formula	functional	remark	interlayer binding energy per unit area [meV/Å²]	interface spacing [Å]	interface dipole [eV]
SnS/PtTeS heterobilayer	r2SCAN+rVV10	unreliable, as it has next to no gap	22.56	3.015	-0.788